Computed values

crystal, space group, experimental value, theory, remark, result
wurtzite AlAs, "P63mc, #186", "AlAs (F-43m): shear modulus 44 GPa, Young's modulus 116 GPa", RPBE, -, Hill shear modulus 38.22 GPa; E_VRH 95.52 GPa; C11 119.5 GPa; C12 41.49 GPa; C13 28.76 GPa
W, -, "shear modulus 150 GPa, Young's modulus 411 GPa (fiber), C11 522.4 GPa (bcc, 298 K), C12 198 GPa (bcc), C44 151 GPa (bcc, single crystal, 298 K), Poisson's ratio 0.28 (wire)", GFN1-xTB (tight binding), -, Hill shear modulus 135.0 GPa; E_VRH 349.7 GPa; C11 420.8 GPa; C12 215.3 GPa; C44 162.2 GPa; Poisson's ratio (Hill) 0.295
hexagonal AlBNP, "P-6m2, #187", -, PBE+D3(BJ), -, Hill shear modulus 51.01 GPa; E_VRH 128.1 GPa; C11 440.6 GPa; C12 161.0 GPa; C13 5.23 GPa
tetragonal GaN5Sc4, "I4/m, #87", -, MACE-MPA-0 (machine-learned potential), -, Hill shear modulus 131.7 GPa; E_VRH 322.6 GPa; C11 355.7 GPa; C12 118.8 GPa; C13 114.3 GPa; C33 353.6 GPa
wurtzite BeTe, P63mc, -, SevenNet-0 (machine-learned potential), -, Hill shear modulus 17.08 GPa; E_VRH 46.48 GPa; C11 78.51 GPa; C12 46.83 GPa; C13 39.69 GPa; C33 91.55 GPa
rhombohedral GeN2Zn, "R-3m, #166", -, PET-OMAD-S+D3(BJ) (machine-learned potential), -, Hill shear modulus 117.0 GPa; E_VRH 297.8 GPa; C11 476.9 GPa; C12 124.9 GPa; C13 79.41 GPa; C33 447.3 GPa
monoclinic Mg4O8SiSn, "C2/m, #12", -, DFT-PBE, -, Hill shear modulus 75.44 GPa; E_VRH 192.6 GPa; Poisson's ratio (Hill) 0.277; vL (polycrystal) 7.778 km/s; isotropic aggregate VS 4.322 km/s
orthorhombic Cu6Pt3TaTi2, "Pmm2, #25", -, EAM (force field), doubtful: it relaxed to a cell whose proportions differ from the given one's by over 8%, Hill shear modulus 45.73 GPa; E_VRH 124.5 GPa; Poisson's ratio (Hill) 0.361; vL (polycrystal) 4.085 km/s; isotropic aggregate VS 1.905 km/s; elastic Debye temperature θD 267.2 K
LiAg3Cl4, P-43m, -, GFN1-xTB (tight binding), -, Hill shear modulus 5.12 GPa; E_VRH 14.70 GPa; C11 41.62 GPa; C12 35.57 GPa; C44 7.28 GPa
rhombohedral O3ZnZr, "R3c, #161", -, SevenNet-l3i5 (machine-learned potential), -, Hill shear modulus 58.39 GPa; E_VRH 154.5 GPa; C11 248.0 GPa; C12 121.2 GPa; C13 97.94 GPa; C33 193.3 GPa
rhombohedral Co3IrSi4, "R3, #146", -, PET-OMat-S (machine-learned potential), -, Hill shear modulus 96.26 GPa; E_VRH 252.1 GPa; C11 343.0 GPa; C12 156.9 GPa; C13 147.3 GPa; C33 396.4 GPa
orthorhombic S2SeTeZn4, "Pmm2, #25", -, MACE-MPA-0 (machine-learned potential), -, Hill shear modulus 23.74 GPa; E_VRH 62.33 GPa; Poisson's ratio (Hill) 0.313; vL (polycrystal) 4.285 km/s; isotropic aggregate VS 2.236 km/s; elastic Debye temperature θD 260.9 K
cubic Pd3Ta, "Pm-3m, #221", -, PET-OMat-S (machine-learned potential), -, Hill shear modulus 39.02 GPa; E_VRH 109.9 GPa; C11 231.0 GPa; C12 181.8 GPa; C44 53.17 GPa; Poisson's ratio (Hill) 0.408
hexagonal C2InNb, "P63mc, #186", -, PET-OMAD-S (machine-learned potential), -, Hill shear modulus 40.73 GPa; E_VRH 111.6 GPa; C11 221.6 GPa; C12 139.6 GPa; C13 106.2 GPa; C33 169.4 GPa
lonsdaleite-type Sn, -, "Sn (I41/amd): shear modulus 19 GPa (single crystal); Sn (tetragonal (white tin), I41/amd): Young's modulus 53 GPa", PET-OMAD-S (machine-learned potential), -, Hill shear modulus 16.65 GPa; E_VRH 43.95 GPa; C11 63.12 GPa; C12 30.57 GPa; C13 26.99 GPa; C33 70.18 GPa
hexagonal Br2HfKP, "P-6m2, #187", -, DFT-PBEsol, -, Hill shear modulus 7.44 GPa; E_VRH 21.05 GPa; C11 59.60 GPa; C12 58.64 GPa; C13 16.98 GPa